crystal & symmetry & case & functional & remark & result \\
\hline
gas-phase addition WO2Cl2 + SiH3N(CH3)2 → WO(N(CH3)2)(SiH3O)Cl2 & - & - & PW6B95-D3(BJ)//ωB97X-D3(BJ) & not checked against measurements & reaction enthalpy at 298 K -109.4 kJ/mol \\
hydroxylated monoclinic ($\bar{1}$11) HfO$_{2}$ with surface densities of 2.3 × 10¹⁴ cm⁻² terminal OH, 2.3 × 10¹⁴ cm⁻² bridging OH and 2.3 × 10¹⁴ cm⁻² H$_{2}$O & - & surface O atom (bonded to Hf, and to Si of the adsorbate; accepting an H bond from O; 0.3 Å below the adsorbate-free surface's top heavy atom) beside the adsorbed product of the step O-H* + SiH(NMe2)3 → O-SiH(NMe2)2* + HNMe2, at a coverage of 0.76/nm² & HSE06 ΔSCF on r2SCAN+rVV10 geometries & its lab check passed, but had no case like this; the product may have lower forms & core-level O 1s binding energy (from the vacuum level of the adsorbate-free surface, calibrated to one measured line) 535.42 eV; core-level O 1s binding-energy shift (relative to the substrate's own line) 0.70 eV \\
clean TiN(100) surface after addition of 8.4 O/nm² & - & recoil ejection of O from the surface, primary knock-on atom O in the topmost position, 2 O–Ti bonds to the slab, directed along the normal toward vacuum, 0.71 nm² cell, 0 K & r2SCAN & - & mean length of its O-Ti bonds to the surface (before the kick) 1.84 Å; Bader charge of the kicked O (before the kick) -1.08 e; mean Bader charge of the Ti bonded to it (before the kick) 2.12 e \\
Ta & P4$_{2}$/mnm & dissolved Mn & optB86b-vdW on r2SCAN geometries & the same calculation in r2SCAN missed its lab check & equilibrium activation energy of diffusion as an interstitial, from its most stable site 2.93 eV \\
a-SiO$_{2}$ (4.1 OH/nm²) & - & etch step (*O)2SiF2 + ClF3(g) → (*O)SiF3 + *OClF2 (ClF3 breaking the Si-O back bond; once the site has reacted with 1 HF), Si center, neighbors before reaction F (1.57 Å), F (1.58 Å), O (1.60 Å) and O (1.61 Å), scission of the 1.61 Å bond, 1.45 nm² cell & r2SCAN+rVV10 & one patch of a glass that a learned potential made; one site of one small amorphous model; the surface is metastable, as it has a lower form & highest occupied level of the slab (before the step, relative to vacuum) -8.03 eV; lowest unoccupied level of the slab (before the step, relative to vacuum) -1.70 eV; change in the cell's outward dipole (at the transition state, from the surface before the step) -0.41 e Å \\
lone Sn adatom on stepped Hf(0001) at the B step (triangular microfacet) & - & - & transition-state theory on PBEsol & the same calculation in r2SCAN+rVV10 missed its lab check on barriers; the prefactor is assumed, and may be tenfold off & rate per path of descending the step by exchange (25 °C) 6.6e+09 s⁻¹; rate per path of descending the step by exchange (100 °C) 2.1e+10 s⁻¹; rate per path of descending the step by exchange (250 °C) 7.5e+10 s⁻¹ \\
initially bare W(110), after adding 14.2 F per nm² & - & one impact of a neutral 25 eV Ar atom, incident along the normal, aimed at a point 0.1 Å from the highest W atom, on a line that passes 1.27 Å from F 1.6 Å above the top and 1.48 Å from F 1.6 Å above the top, slab at 0 K & r2SCAN molecular dynamics & one trajectory, not a mean & kinetic energy of the atoms that stay (at the run's end, after 180 fs) 3.69 eV; gain in potential energy (at the run's end, after 180 fs) 13.95 eV; energy carried off by the damping that stands for the surrounding solid (at the run's end, after 180 fs) 0.83 eV \\
a Si dangling bond (backed by two Si and one O) near the interface of La-doped HfO2/SiO2 on Si(001) & - & 0.5 Å into the Si from interface 1, the upper (001) face of Si against SiO2, total charge 0, reaction: Si-H → bare Si + H in a nearby bond & HSE06 + transition-state theory with a kT/h prefactor & one path at one site in one model; this method missed its lab check & log10 of the zero-point-corrected forward rate per second (at 125 °C) -23.5; log10 of the zero-point-corrected forward rate per second (at 400 °C) -8.4; log10 of the zero-point-corrected reverse rate per second (at 125 °C) 5.8; log10 of the zero-point-corrected reverse rate per second (at 400 °C) 8.9 \\
diamond cubic Si & Fd$\bar{3}$m & Se at a substitutional site neighboring S at a substitutional site, spin-polarized, total moment 1 μB at charge state +1 and 0 μB at charge state 0 & HISS & depends on the cell's size; this method missed its lab check & transition level above valence band (+1/0) 1.31 eV; transition level below conduction band (+1/0) 0.11 eV \\
oxygen vacancy in amorphous In–Ga–Zn–O (In:Ga:Zn = 1:3:2) & - & simulation cell of 168 atoms, sample ID 5 & HISS + transition-state theory with r2SCAN prefactors & a learned potential made the glass; not checked against measurements & log10 of the defect's diffusivity in cm²/s (at 100 °C, Fermi level at the conduction band minimum, with trapping at charge 0) -33.2; log10 of the defect's diffusivity in cm²/s (at 200 °C, Fermi level at the conduction band minimum, with trapping at charge 0) -26.3; log10 of the defect's diffusivity in cm²/s (at 300 °C, Fermi level at the conduction band minimum, with trapping at charge 0) -21.8; log10 of the defect's diffusivity in cm²/s (at 400 °C, Fermi level at the conduction band minimum, with trapping at charge 0) -18.7 \\
product complex of the gas-phase protolysis Ni(Me-amd)2 + HCOOH → Ni(Me-amd)(HCOO) + HMe-amd & - & singlet; HMe-amd: N,N'-dimethylacetamidine, Me-amd: N,N'-dimethylacetamidinate & ωB97X-D3(BJ) & - & entropy at 298 K and 1 bar relative to the separated reactants -165.6 J/(mol K); total Hirshfeld charge on the first reactant's atoms 0.28 e \\
bilayer of WSiGeN4 (N-Si-N-W-N-Ge-N from the bottom) on WSi2N4 in AbBcBbA BaAcAaB stacking & - & stacking listed bottom to top, anions in uppercase, layers strained to a common in-plane lattice constant & rev-vdW-DF2 & not checked against measurements & interlayer spacing between the facing atomic planes 2.874 Å; electrostatic potential step (vacuum above minus below) -545.1 mV; interlayer shear mode of rigid layers 20.8 cm-1; interlayer breathing mode of rigid layers 28.1 cm-1 \\
surface reaction Si$_{2}$H$_{6}$(a) → 2 SiH$_{3}$(a) on Si-terminated NiSi$_{2}$ (111) precovered with 15.6 Ni per square nanometre & - & surface cell area 1.15 nm² & harmonic transition-state theory on r2SCAN+rVV10//rev-vdW-DF2 & the same calculation in rev-vdW-DF2 missed its lab check on clean surfaces' barriers; the surface itself rearranges & log10 of the backward rate constant in s⁻¹ (300 °C, per site at unit coverages) 1.1; log10 of the reaction probability per collision from the gas (300 °C) 0.0 \\
O diffusion along the coincidence interface of W(110) with N-terminated TiN(111) & - & matched at 14:13 surface cells, rotated by 0.8°, TiN strained by 0.8% and -2.2% & r2SCAN & this method missed its lab check; an idealized interface & migration barrier of the interstitial O (along [-111]) 1.73 eV; migration barrier of the interstitial O (along [1-12]) 1.73 eV \\
amorphous In-Zn oxide (In:Zn = 1:5) & - & O atom (bonded to 2 In and 2 Zn; 3.59 Å from the defect) at interstitial H (charge -1; as a hydroxyl; nearest metals Zn at 2.5 Å, Zn at 2.5 Å, Zn at 2.6 Å, Zn at 2.7 Å and In at 2.9 Å) & r2SCAN & not checked against measurements; a learned potential made the glass; it may ionize in a larger cell; metals trap two of the electrons, and in HSE06 such forms are almost never as stable as charge +1; includes a lasting rearrangement of the glass; without the cell's charged background, about 0.2 eV higher per unit of positive charge; with the core hole its sign may differ & initial-state O 1s binding-energy shift (relative to its element's mean in the defect-free film) 0.57 eV; initial-state O 1s binding-energy shift (relative to the same atom without the defect) -0.08 eV \\
Ti5Si3 & P63/mcm & S trapped at a vacancy of Ti, the lowest of the inequivalent Ti sites, S next to 5 Ti & RPBE on rescaled r2SCAN geometries & not checked against measurements; includes the vacancy's move to another kind of site; a site further from the vacancy may bind it more & binding energy of interstitial S to the vacancy (positive if they attract, without zero-point energy) -0.47 eV; binding energy of interstitial S to the vacancy (positive if they attract, with zero-point energy from r2SCAN) -0.46 eV \\
antipolar orthorhombic (Pbca) HfO2 with La on 6.25% of the cation sites and compensating vacancies on 1.56% of the O sites & - & clamped to the polar phase's (001) plane at +1% biaxial strain, in its own lowest orientation, one quasi-random Hf30La2O63 cell & HSE06 on r2SCAN+rVV10 geometries & not checked against measurements & energy relative to the polar Pca21 film -4.4 meV per formula unit \\
atomic H on the (100) facet of CoSi terminated by both Co and Si, precovered with 4.3 PF$_{3}$ per square nanometre & - & surface cell area 1.17 nm² & RPBE//rev-vdW-DF2 & the same calculation in rev-vdW-DF2 missed its lab check on clean surfaces & formation energy (against H2(g)) -0.06 eV; change in adsorption energy from the clean surface (positive if weaker) 0.05 eV \\
reaction SiH3CH3* → CH3* + SiH3* on Si-terminated CoSi2(111) precovered with 2.7 Me-amd per nm² & - & 1.49 nm² cell, Me-amd: N,N'-dimethylacetamidinate & harmonic transition-state theory on r2SCAN+rVV10//rev-vdW-DF2 & the same calculation in rev-vdW-DF2 missed its lab check on clean surfaces' barriers; the layer has a lower arrangement that the search missed; counts from the reactant's rearranged layer; the top may be too high, as its layer is in a higher form than the reactant's; the barrier may be too low, as DFT didn't follow the whole path & log10 of the reaction probability per collision from the gas (300 °C, if the layer doesn't block it) -16.2 \\
hexagonal La$_{2}$O$_{3}$ & P$\bar{3}$m1 & substitutional Sr impurity at the La site neighboring a substitutional N impurity at the O site, charge +3, spin 1/2, on the O site with 4 La at a mean 2.39 Å, about C1 symmetry, nucleus: O with 3 La at 2.36 to 2.40 Å and 1 Sr at 2.42 Å, 3.18 Å from the atom with the most spin & PBEsol on HSE06 geometries & - & isotropic ¹⁷O hyperfine coupling a -1.08 MHz; axial ¹⁷O hyperfine coupling b (A∥ = a + 2b) -1.14 MHz; quadrupole coupling eQVzz/h of ¹⁷O 0.69 MHz; net spin on the atom (in its Voronoi cell) 0.007 electrons \\
added boron atom in amorphous Ti$_{37}$Al$_{27}$C$_{36}$ & - & average over simulation cells, without tunneling correction & r2SCAN + harmonic transition-state theory & not checked against measurements; a most stable site has a host atom moved to another place, and a lower one may have been missed; for H in metallic glasses such barriers are mostly above the measured ones; a learned potential made the glass; may be off by several orders of magnitude & log10 of the diffusivity in m²/s (25 °C) -47.5; log10 of the diffusivity in m²/s (100 °C) -39.3; log10 of the diffusivity in m²/s (400 °C) -24.6 \\
amorphous In-Ga-Zn oxide (In:Ga:Zn = 3:2:1) & - & In atom (bonded to 5 O; to 6 O without the defect; 2.26 Å from the defect) at an O vacancy (charge +2; the missing O was bonded to 2 In, 1 Ga and 1 Zn; nearest metals In at 2.3 Å, In at 2.3 Å, Ga at 2.3 Å, Zn at 2.4 Å and Ga at 3.6 Å) & r2SCAN & not checked against measurements; a learned potential made the glass; includes a lasting rearrangement of the glass; without the cell's charged background, about 0.2 eV higher per unit of positive charge; with the core hole its sign may differ & initial-state In 1s binding-energy shift (relative to its element's mean in the defect-free film) 0.66 eV; initial-state In 1s binding-energy shift (relative to the same atom without the defect) 0.47 eV \\
near-interface V_O, amorphous Al$_{2}$O$_{3}$ on 1L MoS$_{2}$ & - & 5.3 Å from interface 2 in a-Al$_{2}$O$_{3}$, coordinated by 3 Al & HSE06+D3(BJ) & one site in one model & net spin moment (charge state 0) 0.00 μB; shortest distance across the vacancy, Al-Al (charge state 0) 2.82 Å \\
the reaction HCl* → Cl* + H* on Si-terminated IrSi(011) (axes b < a < c) precovered with 5.1 OH per nm² & - & 1.57 nm² cell & rev-vdW-DF2 & this method missed its lab check on clean surfaces' barriers; any barrier to entering the layer is left out & energy of the transition state relative to the gas-phase reactant -0.30 eV \\
InGaZnO$_{4}$ & P2/m & substitutional W impurity at the In site neighboring a substitutional Mg impurity at the Zn site, Ga and Zn ordered in rows, charge +1, spin 1, on the In site with 6 O at a mean 2.19 Å, about C1 symmetry, nucleus: In with 6 O at 2.14 to 2.24 Å, 3.34 Å from the atom with the most spin, mean of 2 alike & PBEsol on HSE06 geometries & sensitive to the k-mesh; the isotropic part lacks core polarization & isotropic ¹¹⁵In hyperfine coupling a 391 MHz; axial ¹¹⁵In hyperfine coupling b (A∥ = a + 2b) 2.97 MHz \\
Ru(0001), with a quarter layer of O in hcp hollows (2×2) & - & C atom (bonded to 3 H and Al) of intact adsorbed AlMeCl2, coverage 0.99 per nm² & r2SCAN+rVV10 & - & bond length C-H 1.09 Å; bond length C-Al 1.92 Å; height above the adsorbate-free surface's top heavy atom 3.4 Å \\
pristine (0001) facet of Re & - & ordered monolayer of the carboxylic acid C13H26O2 (R-COOH → RCOO* + ½ H2, R = dodecyl), grafting density 3.81 molecules/nm², 1 per simulation cell & BEEF-vdW on rev-vdW-DF2 geometries & not checked against measurements & reaction energy per molecule (from the uncoated surface and the gas, negative if favourable) -1.86 eV; work function of the uncoated surface 5.24 eV \\
wurtzite GaN & - & substitutional Zn impurity at the Ga site neighboring a substitutional Be impurity at the Ga site, charge -1, spin 1/2, about C1 symmetry, nucleus: Zn with 4 N at 1.97 to 2.30 Å, part of the defect, 2.3 Å from the atom with the most spin & r2SCAN on HSE06 geometries & - & quadrupole coupling eQVzz/h of ⁶⁷Zn 48.6 MHz; net spin on the atom (in its Voronoi cell) 0.040 electrons \\
bixbyite Y$_{2}$O$_{3}$ & - & substitutional Zr impurity at the Y site neighboring a substitutional Al impurity at the Y site, charge 0, spin 1/2, on the Y site with 6 O at a mean 2.28 Å and the Y site with 6 O at a mean 2.28 Å, about C1 symmetry, nucleus: Y with 6 O at 2.24 to 2.42 Å, with the most spin & DD-PBE0 on HSE06 geometries & hardly checked against measurements for such a metal; the orbital term is left out, and may be large; the isotropic part lacks core polarization & isotropic ⁸⁹Y hyperfine coupling a -50.4 MHz; axial ⁸⁹Y hyperfine coupling b (A∥ = a + 2b) -4.41 MHz \\
amorphous In-Ga-Zn oxide (In:Ga:Zn = 1:1:2) & - & O atom (bonded to 2 In and 2 Zn; 3.96 Å from the defect) at an O vacancy (charge +2; the missing O was bonded to 1 Ga and 2 Zn; nearest metals Zn at 2.4 Å, Zn at 2.5 Å, Ga at 3.0 Å, Zn at 3.1 Å and Ga at 3.3 Å) & HSE06 on r2SCAN geometries & such values missed their lab check; a learned potential made the glass & quadrupole coupling C_Q of ¹⁷O -3.40 MHz \\
gaseous CrO2(NMe2)2⁺ & - & doublet, cation of: bis(dimethylamido)dioxochromium & ωB97X-D3(BJ) & - & Cr-O distance (center to ligand) 1.546 Å; Cr-N distance (center to ligand) 1.872 Å; N-Cr-N angle 103 degrees; N-Cr-O angle 109 degrees; O-Cr-O angle 118 degrees \\
gaseous BMe2(Me-amd)⁻ & - & doublet, anion of: (N,N'-dimethylacetamidinato)dimethylborane & ωB97X-D3(BJ) & the ion is at best metastable & zero-point energy 5.625 eV \\